With transition-state theory on HSE06-D3(BJ)//r2SCAN+rVV10, we obtain for the reaction Ru(dmpd)* + H2 → RuH(dmpd)* + H* (with that H on an atom that held the fragment) on amorphous TiO2 with 4.1 OH per nm², carrying the product of O-H* + Ru(dmpd)2 → O-Ru(dmpd)* + Hdmpd (1.46 nm² cell, gas at 10 Pa) (remark: not checked against measurements; one patch of a glass that a learned potential made; the precursor's own reaction is doubtful; the product can fall back, so it assumes a further step that takes 1 s) a log10 of the net rate per site in s⁻¹, ignoring competing reactions (150 °C) of -4.3, a log10 of the net rate per site in s⁻¹, ignoring competing reactions (250 °C) of -5.5, a log10 of the net rate per site in s⁻¹, ignoring competing reactions (350 °C) of -6.3 and a log10 of the net rate per site in s⁻¹, ignoring competing reactions (450 °C) of -6.9.

With r2SCAN+rVV10, we obtain for the reaction Ru(tmm)(CO)3 → Ru(CO)3* + tmm* (Ru(tmm)(CO)3 = tricarbonyl(trimethylenemethane)ruthenium) on O-precovered W(110) (θ = 0.5 ML, threefold hollows, 2×1 structure) (in-plane cell area 1.13 nm²) (remark: this method missed its lab check on barriers; a structure isn't fully relaxed; the saddle covers only part of the step; the saddle may be that of another motion) a transition-state energy (relative to the separated reactants) of 0.01 eV.

With transition-state theory on optB88-vdW//r2SCAN+rVV10, we obtain for tetrakis(dimethylamido)hafnium adsorbed on a full inhibitor layer of (dimethylamino)trimethylsilane (bound by SiMe3(NMe2) → SiC3H9* + C2H6N*; 1.1 per nm²) on Ru(0001), with a quarter layer of O in hcp hollows (2×2) (1.76 nm² cell) (remark: not checked against measurements; with estimated vibrations) a Arrhenius activation energy of molecular desorption (250 °C) of 1.06 eV, a log10 of the rate constant of molecular desorption in s⁻¹ (150 °C) of 6.4, a log10 of the rate constant of molecular desorption in s⁻¹ (250 °C) of 8.9 and a log10 of the rate constant of molecular desorption in s⁻¹ (350 °C) of 10.5.

Calculations on MoCl5 adsorbed on a full inhibitor layer of benzoic acid (bound by PhCOOH → C7H5O2* + ½ H2; 5.6 per nm²) on pristine (100) surface of TiN (in-plane cell area 1.78 nm²) with transition-state theory on r2SCAN+rVV10 (remark: not checked against measurements; each molecule is taken to wait as the bound ion; the adsorbed precursor is ionized, so this holds only at about one per cell; with estimated vibrations) yield a Arrhenius activation energy of molecular desorption (400 °C) of 1.98 eV, a log10 of the prefactor of molecular desorption in s⁻¹ (400 °C) of 16.8, a log10 of the rate constant of molecular desorption in s⁻¹ (250 °C) of -2.3, a log10 of the rate constant of molecular desorption in s⁻¹ (400 °C) of 2.0 and a log10 of the rate constant of molecular desorption in s⁻¹ (550 °C) of 4.7.

Calculations on tricarbonyl(trimethylenemethane)ruthenium adsorbed on a full inhibitor layer of p-toluidine (bound by toluidine → C7H8N* + ½ H2; 4.0 per nm²), less one molecule per cell, on clean (111) surface of copper (in-plane cell area 1.48 nm²) with rev-vdW-DF2//r2SCAN+rVV10 (remark: not checked against measurements) yield a molecular adsorption energy (negative if bound) of -0.54 eV.

Calculations on the reaction NiCp2 → NiC10H10* (in which the surface's Si-Si bond parts; NiCp2 = bis(cyclopentadienyl)nickel) on Si(100) (2×1) reconstructed surface with every dimer atom capped by one H (10 Pa gas pressure, 1.18 nm² cell) with transition-state theory on rev-vdW-DF2//r2SCAN+rVV10 (remark: this method missed its lab check on sticking probabilities; a spin crossing wasn't calculated; its electronic state is in doubt; with estimated vibrations) yield a log10 of the rate constant of the reaction from the adsorbed state in s⁻¹ (250 °C) of -2.6.

Calculations on the reaction O-H* + Ru(PhEt)(Et-chd) → O-Ru(PhEt)(Et-chd·H)* (Ru(PhEt)(Et-chd) = (1-ethyl-1,4-cyclohexadiene)(ethylbenzene)ruthenium) on amorphous Si₂N₂O functionalized with NH₂ at 1.7/nm², OH at 3.4/nm² and NH at 3.4/nm² (in-plane cell area 1.18 nm²) with ωB97M-V//r2SCAN+rVV10 (remark: r2SCAN+rVV10 missed its lab check on barriers; a lower path may exist; its edge-sharing tetrahedra may be unusually reactive; one patch of a glass that a learned potential made; the slab has a lower form) yield an activation barrier (from the adsorbed state) of 1.77 eV and a transition-state energy (relative to the separated reactants) of 0.65 eV.

Calculations on RuO4 adsorbed on aminated monoclinic HfO2(001), with 3.8 bridging NH2 and 3.8 bridging OH per nm² (1.06 nm² cell) with optB88-vdW//r2SCAN+rVV10 (remark: not checked against measurements; includes a rearrangement of the surface; the slab has a lower form) yield a molecular adsorption energy (negative if bound) of -0.86 eV.

With r2SCAN+rVV10, we obtain for the reaction F* + Hf(MeCp)2Me(OMe) → Me* + Hf(MeCp)2F(OMe) (Hf(MeCp)2Me(OMe) = methoxo(methyl)bis(methylcyclopentadienyl)hafnium) on a-Al₂O₃ (F coverage: 7.2 nm⁻²) (in-plane cell area 2.22 nm²) (remark: an unconfirmed saddle; one patch of a glass that a learned potential made; the slab has a lower form) a Bader charge of the reacting Al atom at the transition state of 2.57 e, a Bader charge of the reacting F atom at the transition state of -0.89 e, a Bader charge of the reacting Hf atom at the transition state of 2.33 e and a Bader charge of the reacting C atom at the transition state of -0.76 e.

Calculations on tetrakis(dimethylamido)hafnium adsorbed on a full inhibitor layer of (dimethylamino)trimethylsilane (bound by SiMe3(NMe2) + H* → SiC3H9* + C2H7N; 2.8 per nm²), less one molecule per cell, on hydroxylated wz-ZnO(0001) slab with a bridging OH surface density of 5.6 nm⁻² (in-plane cell area 1.44 nm²) with r2SCAN+rVV10 (remark: not checked against measurements; includes a rearrangement of the surface; the polar slab has an unscreened field) yield a molecular adsorption energy (negative if bound) of -1.94 eV.

With transition-state theory on rev-vdW-DF2//r2SCAN+rVV10, we obtain for the reaction O-H* + MoCl5 → O-MoCl4* + HCl at a full inhibitor layer of ethanol (bound by EtOH + OH* → C2H5O* + H2O; 3.4 per nm²), less one molecule per cell, on amorphous WO₃ with an OH density of 4.1 nm⁻², as a model of native W oxide (10 Pa gas pressure, 1.46 nm² cell) (remark: not checked against measurements; a lower path may exist; from a constrained structure, not a true saddle; one patch of a glass that a learned potential made; the products lie above the transition state; with estimated vibrations) a log10 of the rate constant of the reaction from the adsorbed state in s⁻¹ (400 °C) of 5.2.

With r2SCAN+rVV10, we obtain for H2 adsorbed on amorphous MoO3 with 4.1 OH per nm² (a model of molybdenum's native oxide), carrying the product of Ru(PhEt)(Et-chd) → Ru(PhEt)* + Et-chd (1.46 nm² cell) (remark: not checked against measurements; a structure isn't fully relaxed; includes a rearrangement of the surface; its electronic state is in doubt; one patch of a glass that a learned potential made; the precursor's own reaction is doubtful) a molecular adsorption energy (negative if bound) of -0.28 eV.

Calculations on the reaction [C4H9O3P]H* + MoO2Cl2 → [C4H9O3P]MoOCl2(OH)* at a full inhibitor layer of butylphosphonic acid (bound by BuPO3H2 → PC4H10O3* + ½ H2; 5.4 per nm²) on bare Co(0001) (1.47 nm² cell, gas at 10 Pa) with transition-state theory on rev-vdW-DF2//r2SCAN+rVV10 (remark: not checked against measurements; a higher saddle may lie on the way; an unconfirmed saddle; the product can fall back, so it assumes a further step that takes 1 s; with estimated vibrations) yield a log10 of the net rate per site in s⁻¹, ignoring competing reactions (250 °C) of -37.3, a log10 of the net rate per site in s⁻¹, ignoring competing reactions (400 °C) of -32.0 and a log10 of the net rate per site in s⁻¹, ignoring competing reactions (550 °C) of -28.5.

With transition-state theory on r2SCAN+rVV10, we obtain for H2 adsorbed on hydroxylated monoclinic ZrO2(-111), with 4.5 bridging OH per nm², carrying the product of Ru(dmbd)(CO)3 → Ru(dmbd)(CO)2* + CO (10 Pa gas pressure, 1.33 nm² cell) (remark: not checked against measurements) a log10 of the equilibrium fractional coverage by the intact molecule, ignoring reactions (250 °C) of -7.8.

Calculations on H2 adsorbed on a full inhibitor layer of bis(dimethylamino)dimethylsilane (bound by SiMe2(NMe2)2 + H* → SiC4H12N* + C2H7N; 1.9 per nm²) on model Ru native oxide: disordered RuO₂ overlayer on Ru(0001), 3.8 OH per nm² (in-plane cell area 1.57 nm²) with r2SCAN+rVV10 (remark: one patch of a glass that a learned potential made; the reference surface relaxed to a lower form) yield a shortest distance from the molecule's H to the surface's O of 2.55 Å and a net Bader charge of the adsorbed molecule of 0.00 e.

With rev-vdW-DF2//r2SCAN+rVV10, we obtain for the reaction Si-H* + MoO2Cl2 → Si-(MoO2Cl2·H)* on Si₀.₅Ge₀.₅(100)(2×1) at 1 ML H coverage (one H on each dimer atom) (in-plane cell area 1.22 nm²) (remark: r2SCAN+rVV10 missed its lab check on barriers; one random arrangement of the alloy) an activation barrier (from the adsorbed state) of 0.58 eV and a transition-state energy (relative to the separated reactants) of 0.20 eV.

Calculations on tetrakis(tert-butoxo)hafnium adsorbed on SiC (4H polytype, (0001) surface, one H bound to each top Si) (in-plane cell area 1.56 nm²) with HSE06-D3(BJ)//r2SCAN+rVV10 (remark: not checked against measurements; on the hexagonally stacked one of this polytype's two terraces) yield a molecular adsorption energy (negative if bound) of -0.91 eV.

Calculations on the reaction Ru(EtCp)2 → C14H17Ru* + H* (by C-H scission, on the surface's metal atoms; Ru(EtCp)2 = bis(ethylcyclopentadienyl)ruthenium) on bare cubic TaN(100), distorted (1.54 nm² cell, gas at 10 Pa) with transition-state theory on optB88-vdW//r2SCAN+rVV10 (remark: r2SCAN+rVV10 missed its lab check on sticking probabilities; a higher saddle may lie on the way; a structure isn't fully relaxed; its electronic state is in doubt; the ideal slab's distortion is peculiar to this cell; with estimated vibrations) yield a log10 of the net rate per site in s⁻¹, ignoring competing reactions (150 °C) of -0.2, a log10 of the net rate per site in s⁻¹, ignoring competing reactions (250 °C) of -0.6, a log10 of the net rate per site in s⁻¹, ignoring competing reactions (350 °C) of -0.9 and a log10 of the net rate per site in s⁻¹, ignoring competing reactions (450 °C) of -1.0.

With HSE06-D3(BJ)//r2SCAN+rVV10, we obtain for the reaction RuCp2 → Ru(C5H5)* + C5H5* (opening one of the surface's Si-O bonds; RuCp2 = bis(cyclopentadienyl)ruthenium) on a-SiO₂ (F coverage: 4.1 nm⁻²) (in-plane cell area 1.45 nm²) (remark: not checked against measurements; one patch of a glass that a learned potential made; the slab has a lower form) a reaction energy (from the separated reactants to the adsorbed products) of 2.64 eV.

Calculations on the reaction MoCl5 → MoCl4* + Cl* at a full inhibitor layer of butanethiol (bound by BuSH → C4H9S* + ½ H2; 5.4 per nm²) on clean (111) surface of platinum (10 Pa gas pressure, 1.67 nm² cell) with transition-state theory on rev-vdW-DF2//r2SCAN+rVV10 (remark: not checked against measurements; an unconfirmed saddle; each molecule is taken to wait as the bound ion; includes a rearrangement of the surface; the adsorbed precursor is ionized, so this holds only at about one per cell; the inhibitors move aside, over an unknown barrier; with estimated vibrations) yield a log10 of the rate constant of the reaction from the adsorbed state in s⁻¹ (400 °C) of -6.9.

Calculations on MoCl5 adsorbed on a full inhibitor layer of phenol (bound by phenol → C6H5O* + H*; 1.7 per nm²) on amorphous Si₃N₄ with 4.3×10¹⁴ cm⁻² NH₂ and 4.3×10¹⁴ cm⁻² NH (in-plane cell area 1.16 nm²) with transition-state theory on r2SCAN+rVV10 (remark: not checked against measurements; one patch of a glass that a learned potential made; the slab has a lower form; with estimated vibrations) yield a Arrhenius activation energy of molecular desorption (400 °C) of 1.56 eV, a log10 of the prefactor of molecular desorption in s⁻¹ (400 °C) of 19.2, a log10 of the rate constant of molecular desorption in s⁻¹ (250 °C) of 4.2, a log10 of the rate constant of molecular desorption in s⁻¹ (400 °C) of 7.5 and a log10 of the rate constant of molecular desorption in s⁻¹ (550 °C) of 9.7.

Calculations on the reaction [C4H9S]* + Al(iBu)3 → iBu* + [C4H9S]Al(iBu)2 (Al(iBu)3 = triisobutylaluminium) at a full inhibitor layer of butanethiol (bound by BuSH → C4H9S* + ½ H2; 5.9 per nm²) on bare Mo(110) (1.54 nm² cell, gas at 10 Pa) with transition-state theory on rev-vdW-DF2//r2SCAN+rVV10 (remark: not checked against measurements; an inhibitor lifts off the surface, over an unknown barrier; from a constrained structure, not a true saddle; with estimated vibrations) yield a log10 of the rate constant of the reaction from the adsorbed state in s⁻¹ (250 °C) of -48.6.

With transition-state theory on HSE06-D3(BJ)//r2SCAN+rVV10, we obtain for the reaction Ru(chd)(CO)2* + H2 → Ru(chd)(CO)2(H2) (which leaves the surface) on AlN(0001), with NH2 on three in four of the top Al atoms and NH3 on the rest, carrying the product of Ru(chd)(CO)3 → Ru(chd)(CO)2* + CO (10 Pa gas pressure, 1.00 nm² cell) (remark: not checked against measurements; a barrierless path may exist; the polar slab has an unscreened field; the surface rearranged as it relaxed) a Arrhenius activation energy of the reaction from the adsorbed state (250 °C) of 0.43 eV, a log10 of the rate constant of the reaction from the adsorbed state in s⁻¹ (250 °C) of 11.3, a log10 of the reverse rate constant in s⁻¹ (250 °C) of 12.4 and a log10 of the reaction probability per collision (250 °C) of -2.7.

With transition-state theory on optB88-vdW//r2SCAN+rVV10, we obtain for tetrakis(dimethylamido)hafnium adsorbed on a full inhibitor layer of (dimethylamino)trimethylsilane (bound by SiMe3(NMe2) → SiC5H14N* + ½ H2; 1.9 per nm²), less one molecule per cell, on clean (111) surface of iridium (in-plane cell area 1.59 nm²) (remark: not checked against measurements; with estimated vibrations) a Arrhenius activation energy of molecular desorption (250 °C) of 2.60 eV, a log10 of the rate constant of molecular desorption in s⁻¹ (150 °C) of -6.5, a log10 of the rate constant of molecular desorption in s⁻¹ (250 °C) of -0.6 and a log10 of the rate constant of molecular desorption in s⁻¹ (350 °C) of 3.4.